First-principles data

Calculations on Cs2MnO2 (I4/mmm) (transition: Néel) with r²SCAN+rVV10 fit to orders yield a Weiss constant from a fit to ordered spin states of -316 K, a magnon bandwidth from energy mapping of 30 meV and a spin-wave speed c from a spin model fitted to the energies of magnetic orderings of 13.2 km s⁻¹.